Computed values

Nd₂ZnTiO₆ (space group #123) | revTPSS (remark: doubtful: the cells may be in different spin or electronic states, so their differences needn't come from the stated change) | magnetization M 0.6 Bohr magnetons per atom
K₂Fe₁₂P₇ (space group #174) | DFT (PBE) | magnetization M 0.5 Bohr magnetons per atom
KTlCr₂F₆ (space group #225), +3% biaxial strain in the (001) plane | DFT (r2SCAN) | magnetization M 0.8 Bohr magnetons per atom
Sr3ZrTiRuO9 (space group P3m1) | DFT (PBEsol) | magnetization M 0.1 Bohr magnetons per atom
MnFePdNi₅ (space group #123), -0.75% biaxial strain in the (001) plane | DFT-LDA | magnetization M 1.1 Bohr magnetons per atom
VSiCSn (space group #25) | DFT-LDA (remark: not the ground state) | magnetization M 0.2 Bohr magnetons per atom
CoSi2 (space group P-3m1), on the lattice of CoGe2 | DFT (PBE) | magnetization M 0.1 Bohr magnetons per atom
Pt₄VSi₃ (space group #6) | revTPSS | magnetization M 0.2 Bohr magnetons per atom
RbCoZn₃F₉ (space group #1) | PBE+U | magnetization M 0.2 Bohr magnetons per atom
Mn₂FeTe₃ (space group #167), at 8 GPa | revPBE | magnetization M 0.7 Bohr magnetons per atom
HfMn6Ga6 (space group P6/mmm) | DFT (PBE) | magnetization M 0.6 Bohr magnetons per atom
MnFe₅ (space group #164), -0.75% biaxial strain in the (0001) plane | DFT (r2SCAN) | magnetization M 2.0 Bohr magnetons per atom
Co2Pd (space group P-3m1), -1.5% uniaxial strain along [0001] | DFT (PBE) | magnetization M 1.3 Bohr magnetons per atom
ScHfMn4 (space group F-43m) | rev-vdW-DF2 | magnetization M 0.3 Bohr magnetons per atom
Mn₃TeO₆ (space group #148) | PBE+U (remark: not the ground state) | magnetization M 1.5 Bohr magnetons per atom
MnFe₂Co₂Ni₇ (space group #38), -3.6% biaxial strain in the (001) plane, other dimensions held | DFT (PBEsol) | magnetization M 1.2 Bohr magnetons per atom
Na₃V₂FeO₆ (space group #12) | PBE+U | magnetization M 0.0 Bohr magnetons per atom
double perovskite Ba₂NiWO₆ | DFT (PBE) | magnetization M 0.2 Bohr magnetons per atom
PbRuO₃ (space group #221) | DFT (PBEsol) | magnetization M 0.3 Bohr magnetons per atom
pyrophanite (MnTiO₃) (space group #148) | SCAN | magnetization M 0.0 Bohr magnetons per atom
TiCo (space group Pm-3m), -3% biaxial strain in the (001) plane | DFT (PBEsol) (remark: not the ground state; doubtful) | magnetization M 0.2 Bohr magnetons per atom
Fe₂C (space group #58), +3% biaxial strain in the (100) plane, other dimensions held | DFT (PBEsol) | magnetization M 1.1 Bohr magnetons per atom; vs experiment: unstrained Fe2C (χ, C2/c): saturation moment per atom 1.17 μB
MnFePt2 (space group P4/mmm), on the lattice of MnFeNi2 | DFT (PBE) | magnetization M 1.2 Bohr magnetons per atom
FeSbS₂Se₂ (space group #187) | DFT-LDA (remark: not the ground state) | magnetization M 0.3 Bohr magnetons per atom